First-principles data

- extra O atom at an interstitial site near the amorphous Al2O3/amorphous InGaZn4O7 interface, z = 5.4 Å into a-Al2O3 (z = 0 at interface 2), nearest bonded atoms 1 O at q = +2 and 4 Al at q = -2: HSE06 (remark: one site in one model; a metastable level; not converged with the cell's size; its depth differs with its charge; this method missed its lab check) thermodynamic charge-state transition energy (-1/-2) measured from the valence band top of amorphous InGaZn4O7 1.21 eV, EC − Et (-1/-2, a-InGaZn4O7) 1.26 eV, thermodynamic charge-state transition energy (-1/-2) measured from the valence band top of amorphous Al2O3 1.01 eV, EC − Et (-1/-2, a-Al2O3) 4.43 eV
- interstitial O near the interface of amorphous HfO2 on amorphous InGaZn4O7, 2.8 Å into the amorphous InGaZn4O7 from interface 1, bonded to 1 In + 1 O + 1 Zn at charge +1, bonded to 1 Ga + 3 Zn at charge -2: HISS (remark: one site in one model; a metastable level in HSE06; the defect moves or rebonds away from this site; its depth differs with its charge; the same calculation in HSE06 missed its lab check) thermodynamic charge-state transition energy (-1/-2) measured from the valence band top of amorphous InGaZn4O7 2.29 eV